Relaxed structures from a DFT study of CH3NC(CH3)NCH2 adsorbed on Ru(10-15) precovered with 3.0 O per nm²

They can include metastable forms and reference structures, such as a clean host or a free molecule. Learned potentials proposed many of the starting structures, and made any amorphous part.

A slab (C4H8N2O4Ru80), relaxed in rev-vdW-DF2 with the first 40 atoms held:
98
Lattice="12.5651 0 0 -1.1695 10.7792 0 0 0 25" pbc="T T F"
Ru 6.883 0.747 6
Ru 6.591 3.442 6
Ru 6.299 6.136 6
Ru 6.006 8.831 6
Ru 0.308 0.034 6.134
Ru 0.016 2.728 6.134
Ru -0.276 5.423 6.134
Ru -0.569 8.118 6.134
Ru 4.544 1.856 6.803
Ru 4.252 4.551 6.803
Ru 3.96 7.246 6.803
Ru 3.667 9.941 6.803
Ru 10.535 1.143 6.937
Ru 10.242 3.838 6.937
Ru 9.95 6.533 6.937
Ru 9.657 9.227 6.937
Ru 2.498 0.271 7.607
Ru 2.205 2.966 7.607
Ru 1.913 5.661 7.607
Ru 1.621 8.355 7.607
Ru 8.196 2.252 7.741
Ru 7.903 4.947 7.741
Ru 7.611 7.642 7.741
Ru 7.318 10.337 7.741
Ru 0.159 1.381 8.411
Ru -0.134 4.075 8.411
Ru -0.426 6.77 8.411
Ru -0.718 9.465 8.411
Ru 6.149 0.667 8.544
Ru 5.857 3.362 8.544
Ru 5.564 6.057 8.544
Ru 5.272 8.752 8.544
Ru 10.385 2.49 9.214
Ru 10.092 5.185 9.214
Ru 9.8 7.88 9.214
Ru 9.508 10.574 9.214
Ru 3.81 1.777 9.348
Ru 3.518 4.471 9.348
Ru 3.225 7.166 9.348
Ru 2.933 9.861 9.348
Ru 8.359 0.914 10.024
Ru 8.066 3.588 10.031
Ru 7.765 6.29 10.013
Ru 7.453 8.982 9.991
Ru 1.769 0.176 10.142
Ru 1.472 2.903 10.132
Ru 1.187 5.56 10.123
Ru 0.885 8.299 10.123
Ru 5.994 2.031 10.803
Ru 5.713 4.689 10.805
Ru 5.396 7.391 10.781
Ru 5.116 10.087 10.795
Ru 11.69 4.012 10.899
Ru 11.38 6.694 10.931
Ru 11.085 9.409 10.925
Ru 11.969 1.291 10.955
Ru 3.913 0.416 11.601
Ru 3.33 5.812 11.592
Ru 3.633 3.121 11.688
Ru 9.345 5.124 11.731
Ru 9.06 7.78 11.717
Ru 3.047 8.515 11.657
Ru 8.715 10.461 11.797
Ru 9.623 2.429 11.867
Ru 1.621 1.54 12.311
Ru 1.045 6.929 12.279
Ru 1.367 4.275 12.391
Ru 7.024 6.201 12.438
Ru 0.788 9.632 12.378
Ru 7.627 0.798 12.471
Ru 7.223 3.526 12.504
Ru 6.653 8.883 12.499
Ru 11.91 2.675 13.092
Ru 11.574 5.469 13.134
Ru 11.257 7.949 13.129
Ru 12.046 0.092 13.209
Ru 5.304 1.983 13.298
Ru 5.023 4.565 13.293
Ru 4.698 7.373 13.287
Ru 4.402 9.951 13.293
N 9.171 0.027 13.761
N 10.137 2.174 13.954
O -0.444 9.546 13.973
O 0.248 4.212 14.069
C 10.287 0.769 14.304
C 7.571 9.537 14.31
O 5.214 0.555 14.539
O 4.687 5.959 14.538
H 9.387 4.03 14.6
H 8.401 8.88 14.616
C 9.507 3.011 14.991
H 6.836 9.668 15.122
H 8.51 2.606 15.246
C 10.606 0.473 15.765
H 10.125 3.049 15.903
H 9.746 10.206 15.89
H 11.423 1.114 16.121
H 9.72 0.634 16.404

A slab (C4H8N2O4Ru80), relaxed in rev-vdW-DF2 with the first 40 atoms held:
98
Lattice="12.5651 0 0 -1.1695 10.7792 0 0 0 25" pbc="T T F"
Ru 6.883 0.747 6
Ru 6.591 3.442 6
Ru 6.299 6.136 6
Ru 6.006 8.831 6
Ru 0.308 0.034 6.134
Ru 0.016 2.728 6.134
Ru -0.276 5.423 6.134
Ru -0.569 8.118 6.134
Ru 4.544 1.856 6.803
Ru 4.252 4.551 6.803
Ru 3.96 7.246 6.803
Ru 3.667 9.941 6.803
Ru 10.535 1.143 6.937
Ru 10.242 3.838 6.937
Ru 9.95 6.533 6.937
Ru 9.657 9.227 6.937
Ru 2.498 0.271 7.607
Ru 2.205 2.966 7.607
Ru 1.913 5.661 7.607
Ru 1.621 8.355 7.607
Ru 8.196 2.252 7.741
Ru 7.903 4.947 7.741
Ru 7.611 7.642 7.741
Ru 7.318 10.337 7.741
Ru 0.159 1.381 8.411
Ru -0.134 4.075 8.411
Ru -0.426 6.77 8.411
Ru -0.718 9.465 8.411
Ru 6.149 0.667 8.544
Ru 5.857 3.362 8.544
Ru 5.564 6.057 8.544
Ru 5.272 8.752 8.544
Ru 10.385 2.49 9.214
Ru 10.092 5.185 9.214
Ru 9.8 7.88 9.214
Ru 9.508 10.574 9.214
Ru 3.81 1.777 9.348
Ru 3.518 4.471 9.348
Ru 3.225 7.166 9.348
Ru 2.933 9.861 9.348
Ru 8.356 0.897 10.015
Ru 8.056 3.601 10.023
Ru 7.76 6.299 10.017
Ru 7.453 8.992 9.992
Ru 1.761 0.184 10.146
Ru 1.48 2.883 10.1
Ru 1.179 5.574 10.109
Ru 0.901 8.291 10.131
Ru 6 2.03 10.795
Ru 5.698 4.706 10.787
Ru 5.425 7.411 10.804
Ru 5.113 10.074 10.799
Ru 11.967 1.327 10.948
Ru 11.691 3.973 10.937
Ru 11.396 6.712 10.932
Ru 11.098 9.383 10.914
Ru 3.908 0.407 11.599
Ru 3.335 5.813 11.59
Ru 3.656 3.124 11.671
Ru 9.376 5.139 11.694
Ru 9.066 7.796 11.73
Ru 3.067 8.524 11.692
Ru 8.797 10.468 11.733
Ru 9.617 2.397 11.832
Ru 1.591 1.589 12.319
Ru 1.314 4.205 12.316
Ru 1.047 6.898 12.302
Ru 7.037 6.192 12.44
Ru 0.759 9.604 12.386
Ru 7.655 0.85 12.475
Ru 6.674 8.922 12.49
Ru 7.28 3.481 12.558
Ru 11.726 5.343 13.053
Ru 10.957 10.755 13.129
Ru 11.914 2.693 13.161
Ru 11.152 7.838 13.243
Ru 5.258 1.975 13.295
Ru 5.061 4.554 13.291
Ru 4.752 7.396 13.286
Ru 4.45 9.968 13.305
O 8.542 2.302 13.601
O -0.444 9.411 13.998
O 5.172 0.557 14.539
O 4.708 5.949 14.514
N 11.01 5.304 14.849
N 11.105 3.01 15.03
C 10.692 6.691 15.065
H 9.617 6.868 15.235
H 11.172 0.925 15.271
C 10.694 4.19 15.521
H 9.642 1.663 15.793
C 10.735 1.806 15.775
H 11.323 7.146 15.845
H 8.917 3.768 16.635
H 11.133 1.828 16.802
C 9.881 4.282 16.778
H 9.686 5.328 17.036
H 10.392 3.798 17.623

A slab (C4H8N2O4Ru80), relaxed in rev-vdW-DF2 with the first 40 atoms held:
98
Lattice="12.5651 0 0 -1.1695 10.7792 0 0 0 25" pbc="T T F"
Ru 6.883 0.747 6
Ru 6.591 3.442 6
Ru 6.299 6.136 6
Ru 6.006 8.831 6
Ru 0.308 0.034 6.134
Ru 0.016 2.728 6.134
Ru -0.276 5.423 6.134
Ru -0.569 8.118 6.134
Ru 4.544 1.856 6.803
Ru 4.252 4.551 6.803
Ru 3.96 7.246 6.803
Ru 3.667 9.941 6.803
Ru 10.535 1.143 6.937
Ru 10.242 3.838 6.937
Ru 9.95 6.533 6.937
Ru 9.657 9.227 6.937
Ru 2.498 0.271 7.607
Ru 2.205 2.966 7.607
Ru 1.913 5.661 7.607
Ru 1.621 8.355 7.607
Ru 8.196 2.252 7.741
Ru 7.903 4.947 7.741
Ru 7.611 7.642 7.741
Ru 7.318 10.337 7.741
Ru 0.159 1.381 8.411
Ru -0.134 4.075 8.411
Ru -0.426 6.77 8.411
Ru -0.718 9.465 8.411
Ru 6.149 0.667 8.544
Ru 5.857 3.362 8.544
Ru 5.564 6.057 8.544
Ru 5.272 8.752 8.544
Ru 10.385 2.49 9.214
Ru 10.092 5.185 9.214
Ru 9.8 7.88 9.214
Ru 9.508 10.574 9.214
Ru 3.81 1.777 9.348
Ru 3.518 4.471 9.348
Ru 3.225 7.166 9.348
Ru 2.933 9.861 9.348
Ru 8.339 0.902 9.991
Ru 8.06 3.595 10.007
Ru 7.753 6.298 9.99
Ru 7.478 8.992 10.012
Ru 1.77 0.214 10.124
Ru 0.893 8.261 10.132
Ru 1.48 2.883 10.155
Ru 1.19 5.589 10.155
Ru 5.997 1.998 10.797
Ru 5.707 4.723 10.796
Ru 5.418 7.388 10.795
Ru 5.121 10.11 10.798
Ru 11.979 1.29 10.902
Ru 11.392 6.695 10.906
Ru 11.089 9.388 10.926
Ru 11.683 4.001 10.952
Ru 3.626 3.113 11.604
Ru 3.032 8.5 11.596
Ru 3.93 0.431 11.692
Ru 9.641 2.407 11.712
Ru 9.32 5.106 11.71
Ru 3.36 5.819 11.687
Ru 9.047 7.805 11.736
Ru 8.749 10.491 11.745
Ru 0.748 9.628 12.29
Ru 1.617 1.544 12.374
Ru 7.326 3.519 12.432
Ru 1.326 4.248 12.44
Ru 1.038 6.952 12.379
Ru 6.744 8.911 12.435
Ru 7.552 0.806 12.48
Ru 6.974 6.212 12.477
Ru 11.791 2.691 13.136
Ru 11.228 8.139 13.117
Ru 10.936 10.644 13.117
Ru 11.466 5.312 13.159
Ru 5.366 1.865 13.285
Ru 5.088 4.688 13.289
Ru 4.763 7.272 13.286
Ru 4.445 10.077 13.291
O 0.48 1.346 14.028
O -0.111 6.907 14.04
O 4.387 8.644 14.535
O 5.188 3.244 14.554
N 1.488 4.381 14.658
H 3.361 5.295 14.668
N 11.78 4.017 14.767
H 9.673 4.209 14.971
C 10.618 4.749 15.034
C 0.428 4.273 15.405
C 2.721 4.709 15.355
H 3.274 3.803 15.643
H 10.687 5.555 15.774
H 2.546 5.346 16.234
C 0.405 4.382 16.9
H 0.54 5.43 17.215
H 1.217 3.793 17.347
H 12.012 4.022 17.289

A slab (C4H8N2O4Ru80), relaxed in rev-vdW-DF2 with the first 40 atoms held:
98
Lattice="12.5651 0 0 -1.1695 10.7792 0 0 0 25" pbc="T T F"
Ru 6.883 0.747 6
Ru 6.591 3.442 6
Ru 6.299 6.136 6
Ru 6.006 8.831 6
Ru 0.308 0.034 6.134
Ru 0.016 2.728 6.134
Ru -0.276 5.423 6.134
Ru -0.569 8.118 6.134
Ru 4.544 1.856 6.803
Ru 4.252 4.551 6.803
Ru 3.96 7.246 6.803
Ru 3.667 9.941 6.803
Ru 10.535 1.143 6.937
Ru 10.242 3.838 6.937
Ru 9.95 6.533 6.937
Ru 9.657 9.227 6.937
Ru 2.498 0.271 7.607
Ru 2.205 2.966 7.607
Ru 1.913 5.661 7.607
Ru 1.621 8.355 7.607
Ru 8.196 2.252 7.741
Ru 7.903 4.947 7.741
Ru 7.611 7.642 7.741
Ru 7.318 10.337 7.741
Ru 0.159 1.381 8.411
Ru -0.134 4.075 8.411
Ru -0.426 6.77 8.411
Ru -0.718 9.465 8.411
Ru 6.149 0.667 8.544
Ru 5.857 3.362 8.544
Ru 5.564 6.057 8.544
Ru 5.272 8.752 8.544
Ru 10.385 2.49 9.214
Ru 10.092 5.185 9.214
Ru 9.8 7.88 9.214
Ru 9.508 10.574 9.214
Ru 3.81 1.777 9.348
Ru 3.518 4.471 9.348
Ru 3.225 7.166 9.348
Ru 2.933 9.861 9.348
Ru 8.354 0.91 10.014
Ru 8.037 3.595 9.99
Ru 7.778 6.306 10.027
Ru 7.475 8.976 10.02
Ru 1.771 0.181 10.124
Ru 1.472 2.9 10.135
Ru 1.188 5.561 10.138
Ru 0.891 8.29 10.127
Ru 6.002 2.029 10.799
Ru 5.705 4.691 10.804
Ru 5.415 7.421 10.793
Ru 5.126 10.082 10.8
Ru 11.678 4.014 10.926
Ru 11.108 9.416 10.889
Ru 11.97 1.27 10.956
Ru 11.392 6.646 10.95
Ru 3.92 0.426 11.586
Ru 3.335 5.8 11.595
Ru 9.64 2.407 11.73
Ru 3.635 3.136 11.678
Ru 9.346 5.089 11.706
Ru 3.046 8.52 11.685
Ru 8.747 10.503 11.708
Ru 9.033 7.8 11.841
Ru 1.609 1.537 12.301
Ru 1.054 6.921 12.302
Ru 7.61 0.828 12.44
Ru 1.355 4.245 12.381
Ru 6.998 6.196 12.442
Ru 0.79 9.67 12.379
Ru 7.247 3.508 12.489
Ru 6.635 8.912 12.491
Ru 11.397 8.065 13.038
Ru 11.83 2.571 13.134
Ru 10.953 10.761 13.187
Ru 5.314 1.995 13.289
Ru 5.038 4.57 13.3
Ru 11.415 5.519 13.252
Ru 4.721 7.388 13.289
Ru 4.445 9.963 13.294
O 0.096 4.177 13.967
N 9.646 7.814 14.015
O -0.251 9.556 14.077
O 5.274 0.573 14.541
H 9.011 5.806 14.463
O 4.696 5.965 14.542
C 9.906 6.453 14.509
N 9.52 10.075 14.636
C 9.18 8.824 14.857
H 10.523 1.298 15.235
H 8.989 0.4 15.275
C 10.074 0.325 15.478
H 10.325 6.475 15.532
H 7.947 7.381 15.871
H 7.335 9.051 15.928
C 8.244 8.432 15.963
H 10.232 0.118 16.548
H 8.71 8.585 16.95

A slab (C4H8N2O4Ru80), relaxed in rev-vdW-DF2 with the first 40 atoms held:
98
Lattice="12.5651 0 0 -1.1695 10.7792 0 0 0 25" pbc="T T F"
Ru 6.883 0.747 6
Ru 6.591 3.442 6
Ru 6.299 6.136 6
Ru 6.006 8.831 6
Ru 0.308 0.034 6.134
Ru 0.016 2.728 6.134
Ru -0.276 5.423 6.134
Ru -0.569 8.118 6.134
Ru 4.544 1.856 6.803
Ru 4.252 4.551 6.803
Ru 3.96 7.246 6.803
Ru 3.667 9.941 6.803
Ru 10.535 1.143 6.937
Ru 10.242 3.838 6.937
Ru 9.95 6.533 6.937
Ru 9.657 9.227 6.937
Ru 2.498 0.271 7.607
Ru 2.205 2.966 7.607
Ru 1.913 5.661 7.607
Ru 1.621 8.355 7.607
Ru 8.196 2.252 7.741
Ru 7.903 4.947 7.741
Ru 7.611 7.642 7.741
Ru 7.318 10.337 7.741
Ru 0.159 1.381 8.411
Ru -0.134 4.075 8.411
Ru -0.426 6.77 8.411
Ru -0.718 9.465 8.411
Ru 6.149 0.667 8.544
Ru 5.857 3.362 8.544
Ru 5.564 6.057 8.544
Ru 5.272 8.752 8.544
Ru 10.385 2.49 9.214
Ru 10.092 5.185 9.214
Ru 9.8 7.88 9.214
Ru 9.508 10.574 9.214
Ru 3.81 1.777 9.348
Ru 3.518 4.471 9.348
Ru 3.225 7.166 9.348
Ru 2.933 9.861 9.348
Ru 8.336 0.909 9.992
Ru 8.068 3.599 10.018
Ru 7.757 6.299 9.998
Ru 7.476 8.994 10.012
Ru 1.77 0.213 10.133
Ru 1.472 2.873 10.142
Ru 1.192 5.591 10.119
Ru 0.892 8.267 10.127
Ru 6.003 2.002 10.804
Ru 5.712 4.721 10.799
Ru 5.421 7.39 10.8
Ru 5.129 10.11 10.797
Ru 11.974 1.291 10.919
Ru 11.407 6.673 10.911
Ru 11.678 4.029 10.965
Ru 11.095 9.408 10.958
Ru 3.62 3.102 11.596
Ru 3.035 8.5 11.596
Ru 3.942 0.439 11.687
Ru 9.647 2.416 11.734
Ru 9.344 5.102 11.725
Ru 3.364 5.809 11.679
Ru 9.066 7.808 11.703
Ru 8.768 10.488 11.723
Ru 1.321 4.234 12.306
Ru 0.756 9.634 12.301
Ru 1.636 1.533 12.386
Ru 7.331 3.522 12.44
Ru 1.1 6.916 12.356
Ru 6.739 8.909 12.437
Ru 7.55 0.816 12.489
Ru 6.959 6.205 12.485
Ru 11.831 2.705 13.139
Ru 11.391 8.043 13.081
Ru 11.545 5.31 13.209
Ru 5.343 1.876 13.298
Ru 5.041 4.69 13.294
Ru 4.76 7.265 13.291
Ru 4.451 10.08 13.288
Ru 10.86 10.53 13.252
O 0.417 1.329 13.996
O 0.103 6.762 14.046
O 4.99 3.263 14.539
O 4.423 8.653 14.536
N 10.177 7.968 14.616
N 10.221 5.651 14.835
C 9.978 9.363 14.885
H 8.915 9.659 14.866
H 10.072 3.574 15.046
C 9.857 6.859 15.293
C 9.763 4.482 15.584
H 8.662 4.453 15.663
H 10.491 9.703 15.801
H 8.032 6.529 16.373
C 9.017 6.997 16.532
H 10.197 4.447 16.598
H 8.863 8.054 16.776
H 9.487 6.497 17.391

A slab (O4Ru80), relaxed in rev-vdW-DF2 with the first 40 atoms held:
84
Lattice="12.5651 0 0 -1.1695 10.7792 0 0 0 25" pbc="T T F"
Ru 6.883 0.747 6
Ru 6.591 3.442 6
Ru 6.299 6.136 6
Ru 6.006 8.831 6
Ru 0.308 0.034 6.134
Ru 0.016 2.728 6.134
Ru -0.276 5.423 6.134
Ru -0.569 8.118 6.134
Ru 4.544 1.856 6.803
Ru 4.252 4.551 6.803
Ru 3.96 7.246 6.803
Ru 3.667 9.941 6.803
Ru 10.535 1.143 6.937
Ru 10.242 3.838 6.937
Ru 9.95 6.533 6.937
Ru 9.657 9.227 6.937
Ru 2.498 0.271 7.607
Ru 2.205 2.966 7.607
Ru 1.913 5.661 7.607
Ru 1.621 8.355 7.607
Ru 8.196 2.252 7.741
Ru 7.903 4.947 7.741
Ru 7.611 7.642 7.741
Ru 7.318 10.337 7.741
Ru 0.159 1.381 8.411
Ru -0.134 4.075 8.411
Ru -0.426 6.77 8.411
Ru -0.718 9.465 8.411
Ru 6.149 0.667 8.544
Ru 5.857 3.362 8.544
Ru 5.564 6.057 8.544
Ru 5.272 8.752 8.544
Ru 10.385 2.49 9.214
Ru 10.092 5.185 9.214
Ru 9.8 7.88 9.214
Ru 9.508 10.574 9.214
Ru 3.81 1.777 9.348
Ru 3.518 4.471 9.348
Ru 3.225 7.166 9.348
Ru 2.933 9.861 9.348
Ru 8.354 0.906 10.016
Ru 8.048 3.599 10.002
Ru 7.769 6.296 10.016
Ru 7.463 8.989 10.001
Ru 1.77 0.173 10.129
Ru 1.476 2.907 10.125
Ru 1.185 5.563 10.129
Ru 0.891 8.297 10.125
Ru 6.001 2.029 10.802
Ru 5.709 4.694 10.801
Ru 5.416 7.418 10.802
Ru 5.124 10.084 10.801
Ru 11.964 1.299 10.938
Ru 11.681 3.996 10.916
Ru 11.379 6.689 10.938
Ru 11.096 9.385 10.916
Ru 3.91 0.417 11.598
Ru 3.325 5.806 11.598
Ru 9.634 2.404 11.74
Ru 3.637 3.129 11.687
Ru 9.345 5.108 11.737
Ru 9.049 7.794 11.74
Ru 3.053 8.519 11.688
Ru 8.76 10.497 11.737
Ru 1.629 1.54 12.285
Ru 1.044 6.93 12.285
Ru 7.616 0.827 12.441
Ru 1.344 4.242 12.377
Ru 7.032 6.217 12.441
Ru 0.759 9.631 12.377
Ru 7.253 3.51 12.488
Ru 6.668 8.9 12.489
Ru 12.118 0.044 13.131
Ru 11.834 2.559 13.129
Ru 11.535 5.434 13.13
Ru 11.248 7.948 13.129
Ru 5.318 1.999 13.291
Ru 5.041 4.572 13.293
Ru 4.733 7.389 13.291
Ru 4.456 9.961 13.293
O 0.167 4.103 14.013
O -0.419 9.492 14.014
O 5.272 0.571 14.528
O 4.687 5.96 14.528
